IrB₂₆N₂₇ (space group Cm)
functional: r2SCAN+rVV10
calculated density: 2.96 g/cm³
formation energy ΔE_cp relative to the most competing phases: 87 meV per atom
E_coh per atom: 6.84 eV atom⁻¹

Ti₄GeSi₇C (space group I2₁2₁2₁), spin-restricted
functional: r²SCAN
calculated density: 4.52 g/cm³
E_coh per atom: 5.13 eV atom⁻¹
total DOS at the Fermi energy: 0.265 per eV per atom